DFT results

[r²SCAN+rVV10] a single Mo adatom on Cu(111) under 1.5% of biaxial compression (remark: not checked against measurements): surface migration energy by the hopping mechanism, easiest direction = 0.019 eV
[GGA-PBEsol] single Mo adatom on the Ru_0.75Pt_0.25 top layer of Ru(0001) (remark: not checked against measurements; the added element's arrangement is assumed): surface migration energy by the hopping mechanism, easiest direction = 1.147 eV